DFT results

Compound; Space group; Theory; Hole mass (harmonic mean over directions) [m_e]
WSSe; Pm; r2SCAN+D3(BJ); 0.732